Experimentally, Sc6WO12 (R-3) has a = 9.21, c = 8.73 Å. r2SCAN gives Sc6WO12 (scandium tungsten oxide) in R-3, no. 148 a density ρ of 4.982 g cm⁻³, a mean nearest-neighbour distance of 1.993 Å, a unit-cell parameter a of 9.241 Å, a cell length c of 8.728 Å and an average distance from the Sc site to its 6 nearest neighbors of 2.128 Å. r2SCAN gives PtAg2Zn3 in P4/mmm a density ρ of 11.14 g cm⁻³, a mean nearest-neighbour distance of 2.701 Å, a unit-cell parameter a of 2.888 Å, a cell length c of 10.84 Å and an average distance from the Ag site to its 12 nearest neighbors of 2.807 Å. r2SCAN gives B6NP5 in Pmm2 a density ρ of 3.029 g cm⁻³, a mean nearest-neighbour distance of 1.836 Å, a unit-cell parameter a of 3.122 Å, a unit-cell parameter b of 9.359 Å, a cell length c of 4.385 Å and an average distance from the B site to its first coordination shell of 1.886 Å. rVV10 gives Hf2SnSe4Te2 in C2/m a density ρ of 6.753 g cm⁻³, a mean nearest-neighbour distance of 2.747 Å, a unit-cell parameter a of 14.62 Å, a unit-cell parameter b of 3.860 Å, a cell length c of 9.373 Å and a conventional unit cell angle β of 103.4 degrees. r2SCAN gives intermetallic TaMo6 in R-3m, no. 166 a density ρ of 11.28 g cm⁻³, a mean nearest-neighbour distance of 2.714 Å, a unit-cell parameter a of 4.483 Å, a cell length c of 19.21 Å and an average distance from the Ta site to its 8 nearest neighbors of 2.757 Å. r2SCAN gives BaNiZnH6 (barium nickel zinc hydride) in P-6m2, no. 187 a density ρ of 4.816 g cm⁻³, a mean nearest-neighbour distance of 1.763 Å, a unit-cell parameter a of 4.570 Å, a cell length c of 5.099 Å and an average distance from the H site to its 2 nearest neighbors of 1.703 Å. r2SCAN predicts that Li2BaTiO4 (lithium barium titanium oxide) in I-42m, no. 121 has a density ρ of 4.110 g cm⁻³, a mean nearest-neighbour distance of 1.994 Å, a unit-cell parameter a of 5.440 Å, a cell length c of 7.185 Å and an average distance from the Ti site to its 4 nearest neighbors of 1.826 Å. r2SCAN gives Au2As (gold arsenide) in Fm-3m, no. 225 a density ρ of 12.84 g cm⁻³, a mean nearest-neighbour distance of 2.701 Å, a unit-cell parameter a of 6.237 Å and an average distance from the Au site to its 4 nearest neighbors of 2.701 Å. r2SCAN gives intermetallic BaPt in R-3m, no. 166 a density ρ of 7.208 g cm⁻³, a mean nearest-neighbour distance of 2.978 Å, a unit-cell parameter a of 4.559 Å, a cell length c of 25.52 Å and an average distance from the Pt site to its 3 nearest neighbors of 2.632 Å. PBEsol predicts that intermetallic NbRu in Pmmn, no. 59 has a density ρ of 10.32 g cm⁻³, a mean nearest-neighbour distance of 2.643 Å, a unit-cell parameter a of 2.832 Å, a unit-cell parameter b of 4.606 Å, a cell length c of 4.787 Å and an average distance from the Nb site to its 12 nearest neighbors of 2.821 Å. r2SCAN predicts that Cs3P (cesium phosphide) in P6/mmm, no. 191 has a density ρ of 2.756 g cm⁻³, a mean nearest-neighbour distance of 3.647 Å, a unit-cell parameter a of 6.494 Å, a cell length c of 7.088 Å and an average distance from the Cs site to its first coordination shell of 3.720 Å. HSE06 predicts that MgSiAs2 in Pna21, no. 33 has a density ρ of 3.568 g cm⁻³, a mean nearest-neighbour distance of 2.411 Å, a unit-cell parameter a of 6.856 Å, a unit-cell parameter b of 8.312 Å, a cell length c of 6.606 Å and an average distance from the Si site to its 4 nearest neighbors of 2.359 Å. r2SCAN predicts that Ca2LaSc in P4mm has a density ρ of 2.985 g cm⁻³, a mean nearest-neighbour distance of 3.536 Å, a unit-cell parameter a of 3.857 Å, a cell length c of 9.871 Å and an average distance from the Sc site to its 12 nearest neighbors of 3.587 Å. r2SCAN predicts that intermetallic RhNiCuAl3 in P4mm, no. 99 has a density ρ of 6.704 g cm⁻³, a mean nearest-neighbour distance of 2.527 Å, a unit-cell parameter a of 2.941 Å, a cell length c of 8.765 Å and an average distance from the Rh site to its 14 nearest neighbors of 2.728 Å. r2SCAN gives SnHgAsSb in R3m, no. 160 a density ρ of 6.718 g cm⁻³, a mean nearest-neighbour distance of 2.678 Å, a unit-cell parameter a of 4.486 Å, a cell length c of 21.95 Å and an average distance from the Hg site to its 4 nearest neighbors of 2.733 Å. r2SCAN predicts that Ga2Si2S3O3 in P1 has a density ρ of 3.482 g cm⁻³, a mean nearest-neighbour distance of 1.846 Å, a unit-cell parameter a of 4.993 Å, a unit-cell parameter b of 5.816 Å, a cell length c of 6.107 Å and an average distance from the Ga site to its 3 nearest neighbors of 2.023 Å. r2SCAN predicts that Fe4Co2Al3Si3 in Imm2 has a density ρ of 6.599 g cm⁻³, a mean nearest-neighbour distance of 2.385 Å, a unit-cell parameter a of 3.917 Å, a unit-cell parameter b of 11.75 Å, a cell length c of 5.540 Å and an average distance from Co to its 8 nearest neighbors of 2.407 Å. r2SCAN gives In3GaAs3Bi in R3m a density ρ of 6.001 g cm⁻³, a mean nearest-neighbour distance of 2.609 Å, a unit-cell parameter a of 4.362 Å, a cell length c of 42.72 Å and an average distance from the Bi site to its 4 nearest neighbors of 2.756 Å. r2SCAN+rVV10 gives PbSnCl2I2 in P-1, no. 2 a density ρ of 5.157 g cm⁻³, a mean nearest-neighbour distance of 2.855 Å, a unit-cell parameter a of 6.279 Å, a unit-cell parameter b of 8.899 Å, a cell length c of 9.260 Å and an average distance from Pb to its 7 nearest neighbors of 3.189 Å. PBEsol predicts that Ca4Nb2Se9 (calcium niobium selenide) in P63/m, no. 176 has a density ρ of 4.295 g cm⁻³, a mean nearest-neighbour distance of 2.613 Å, a unit-cell parameter a of 7.019 Å, a cell length c of 19.16 Å and an average distance from the Se site to its first coordination shell of 2.725 Å. HSE06 predicts that ThAgLiCs2O4 in Cm, no. 8 has a density ρ of 6.432 g cm⁻³, a mean nearest-neighbour distance of 2.263 Å, a unit-cell parameter a of 13.30 Å, a unit-cell parameter b of 3.745 Å, a cell length c of 8.399 Å and a conventional unit cell angle β of 123.4 degrees. r2SCAN gives AlGa2PdPt2Ti3 in Amm2, no. 38 a density ρ of 9.590 g cm⁻³, a mean nearest-neighbour distance of 2.612 Å, a unit-cell parameter a of 3.116 Å, a unit-cell parameter b of 12.50 Å, a cell length c of 7.172 Å and an average distance from the Ga site to its 12 nearest neighbors of 2.833 Å. PBEsol predicts that intermetallic MnFe2Pd3 in P4/mmm, no. 123 (remark: not the ground state) has a density ρ of 9.941 g cm⁻³, a mean nearest-neighbour distance of 2.646 Å, a unit-cell parameter a of 2.719 Å, a cell length c of 10.98 Å and an average distance from the Pd site to its first coordination shell of 2.783 Å. r2SCAN gives Pb5Au2O8 (lead gold oxide) in I4/mmm, no. 139 a density ρ of 10.87 g cm⁻³, a mean nearest-neighbour distance of 2.203 Å, a unit-cell parameter a of 8.425 Å, a cell length c of 6.703 Å and an average distance from the Pb site to its 8 nearest neighbors of 2.724 Å. r2SCAN gives PtCaAs2O8 in C2/m, no. 12 a density ρ of 5.473 g cm⁻³, a unit-cell parameter a of 8.006 Å, a unit-cell parameter b of 5.459 Å, a cell length c of 7.126 Å, a conventional unit cell angle β of 91.73 degrees and an average distance from the Ca site to its 6 nearest neighbors of 2.413 Å. r2SCAN predicts that intermetallic TiCo2In in Fm-3m, no. 225 (remark: doubtful) has a density ρ of 8.411 g cm⁻³, a mean nearest-neighbour distance of 2.620 Å, a unit-cell parameter a of 6.051 Å and an average distance from the Ti site to its 8 nearest neighbors of 2.620 Å. r2SCAN predicts that Fe2SiGe in P4/mmm, no. 123 has a density ρ of 8.084 g cm⁻³, a mean nearest-neighbour distance of 2.420 Å, an average distance from Si to its 8 nearest neighbors of 2.420 Å and an average distance from Ge to its 8 nearest neighbors of 2.420 Å. r2SCAN gives BaPtAl6 in P4/mmm a density ρ of 4.954 g cm⁻³, a mean nearest-neighbour distance of 2.711 Å, a unit-cell parameter a of 4.411 Å, a cell length c of 8.514 Å and an average distance from the Pt site to its 8 nearest neighbors of 2.594 Å. r2SCAN gives intermetallic YTi3 in Cmcm, no. 63 a density ρ of 4.722 g cm⁻³, a mean nearest-neighbour distance of 2.951 Å, a unit-cell parameter a of 6.295 Å, a unit-cell parameter b of 10.76 Å, a cell length c of 4.828 Å and an average distance from the Y site to its 12 nearest neighbors of 3.101 Å. PBEsol gives CdSc2InN (cadmium scandium indium nitride) in P4/mmm, no. 123 a density ρ of 6.205 g cm⁻³, a mean nearest-neighbour distance of 2.387 Å, a unit-cell parameter a of 4.345 Å, a cell length c of 4.694 Å and an average distance from the Cd site to its 2 nearest neighbors of 2.347 Å. r2SCAN gives intermetallic Al2ZrTi in P4mm, no. 99 a density ρ of 4.485 g cm⁻³, a mean nearest-neighbour distance of 2.797 Å, a unit-cell parameter a of 3.087 Å, a cell length c of 7.500 Å and an average distance from the Al site to its 12 nearest neighbors of 2.894 Å. r2SCAN gives intermetallic CdYSn2 in P4/mmm, no. 123 a density ρ of 7.350 g cm⁻³, a mean nearest-neighbour distance of 3.238 Å, a unit-cell parameter a of 4.739 Å, a cell length c of 4.413 Å and an average distance from the Cd site to its 12 nearest neighbors of 3.276 Å.